Computed values

| Formula | Symmetry | Case | Theory | Remark | Result |
|---|---|---|---|---|---|
| amorphous In-Ga-Zn oxide (In:Ga:Zn = 5:1:6) | - | O atom (bonded to 2 In, 1 Ga and 1 Zn; 3.97 Å from the defect) at interstitial H (charge +1; as a hydroxyl; nearest metals Zn at 2.4 Å, Zn at 2.6 Å, In at 2.7 Å, In at 2.9 Å and Zn at 3.0 Å) | DFT (r2SCAN) | such values missed their lab check; a learned potential made the glass | quadrupole coupling C_Q of ¹⁷O -2.29 MHz; field-gradient asymmetry η 0.59 |
| SiO adsorption on Si-terminated MnP-type RhSi(011), axes ordered b < a < c | - | - | RPBE//rev-vdW-DF2 | the same calculation in rev-vdW-DF2 missed its lab check | adsorption energy (negative if bound) -2.41 eV; formation energy (against H2O(g), SiH4(g) and H2(g)) -1.06 eV |
| low-density a-InGaZnO4 (ρ = 5.53 g/cm³) | - | O atom (bonded to 1 In and 2 Ga; 2.98 Å from the defect) at an O vacancy holding one H (charge +1; as H on metal; the missing O was bonded to 1 Ga and 2 Zn; nearest metals Ga at 1.7 Å, Zn at 2.0 Å, Ga at 3.0 Å, Zn at 3.1 Å and Ga at 3.7 Å) | LAK on r2SCAN geometries | such values missed their lab check; a learned potential made the glass | quadrupole coupling C_Q of ¹⁷O 4.66 MHz |
| CF on clean TiN(100) | - | molecular adsorption, coverage 0.86 nm⁻² | r2SCAN+rVV10 | at best metastable, as a reacted form is lower in r2SCAN+rVV10 | deformation energy of the surface 0.48 eV; deformation energy of the adsorbate 0.37 eV; interaction energy of the deformed adsorbate and surface -4.35 eV; nonlocal dispersion term of the adsorption energy -0.16 eV; zero-point energy change on adsorption 0.09 eV; highest harmonic wavenumber of the adsorbate 1040 cm-1 |
| polar orthorhombic (Pca21) ZrO2 with Ti on 6.25% of the cation sites | - | clamped to the polar phase's (111) plane at 0% biaxial strain, in its own lowest orientation, one quasi-random Zr30Ti2O64 cell | r2SCAN+rVV10 | - | volume per cation site 33.59 Å³; mean in-plane stress (positive if tensile) -0.3 GPa |
| polar orthorhombic (Pca21) HfO2 | - | (011)-oriented film under +2% epitaxial (biaxial) strain, coherent switching by the shift-across (SA) path through Pbcm | HSE06 on r2SCAN+rVV10 geometries | - | theoretical band gap (at the transition state) 5.93 eV |
| gas-phase reaction HfCpCl3 + cyclo[NHSiH2NHSiH2] → Hf(cyclo[NSiH2NHSiH2])Cl3 + CpH | - | second reactant: a molecular model of a silazane ring of two Si; surface modeled: silicon nitride | ωB97M-V//ωB97X-D3(BJ) | - | Eckart tunneling factor at the highest transition state (100 °C) 3.1; Eckart tunneling factor at the highest transition state (200 °C) 1.9; Eckart tunneling factor at the highest transition state (300 °C) 1.6; Eckart tunneling factor at the highest transition state (400 °C) 1.4 |
| Ge(111), with one H on each top Ge atom | - | etch step (*Ge)3GeF + HCl(g) → (*Ge)2GeClF + *GeH (HCl breaking the Ge-Ge back bond), 1.25 nm² cell | HSE06-D3(BJ)//r2SCAN+rVV10 | its k-points omit Γ, so the gap may be too wide | theoretical gap of the thin slab with its surface states (before the step) 1.82 eV; highest occupied level of the slab (before the step, relative to vacuum) -5.18 eV; lowest unoccupied level of the slab (before the step, relative to vacuum) -3.36 eV; theoretical gap of the thin slab with its surface states (at the transition state) 1.66 eV; theoretical gap of the thin slab with its surface states (with the products adsorbed) 1.80 eV |
| gaseous Zn(NEt2)2 | - | - | PBE0-D3(BJ) | - | dipole moment 0.01 D; HOMO energy -5.58 eV; theoretical HOMO-LUMO gap 5.37 eV; zero-point energy 723.9 kJ/mol; standard entropy at 298 K 520 J/(mol K); harmonic wavenumber of the strongest infrared band 2941 cm-1 |
| zinc blende AlN with compensating cation and N vacancies on 4.17% and 4.17% of their respective sites | - | Al46N46 supercell, cell shape and volume relaxed to zero stress | r2SCAN+rVV10 | - | lattice constant a 4.382 Å |
| alpha-AlF3 (01-12), 6-fold coordinated site | - | ligand transfer F* + BCl3 → Cl* + BFCl2, which hands Cl to a top Al atom (originally bonded to 6 F; already with 2 Cl in place of as many F), surface unit cell of 1.92 nm² | r2SCAN+rVV10 | - | zero-point correction to the activation barrier (from the adsorbed state) -0.01 eV; zero-point correction to the transition-state energy (relative to the separated reactants) 0.01 eV; zero-point correction to the adsorption energy before reaction 0.02 eV |
| the gas-phase dissociation WOCl4(C2H4) → WCl4(C2H4) + O | - | - | B2GP-PLYP-D3(BJ)//ωB97X-D3(BJ) | not checked against measurements; a ground state's spin is unsure | bond dissociation energy at 0 K 5.98 eV |
| YIrGe2 | Immm, #71 | structure optimized with r2SCAN, axes chosen so that c > b > a | LAK | - | mean Fermi velocity 5.65 ×10⁵ m/s |
| gas-phase dissociation TeH(vinyl)⁻ → TeH⁻ + C2H3 | - | - | ωB97M-V//ωB97X-D3(BJ) | not checked against measurements; the ion is at best metastable | dissociation energy at 0 K 0.26 eV |
| gas-phase dissociative ionization e⁻ + SnMe2(vinyl) → SnMe(vinyl)⁺ + CH3 + 2 e⁻ | - | - | CCSD(T)//ωB97X-D3(BJ) | not checked against measurements | thermochemical threshold energy at 0 K 9.37 eV |
| 4-atom Re cluster on the bare α-Al2O3(0001) surface | - | energetically preferred 3D or upright adsorption geometry | r2SCAN+rVV10 | - | shortest Re-Re distance within the cluster 2.24 Å; shortest distance to a surface O atom 2.08 Å; net Bader charge on the cluster -0.05 e; net Hirshfeld spin moment on the cluster 0.0 μB; adhesion energy against the free cluster frozen in this shape (positive if bound) 6.11 eV |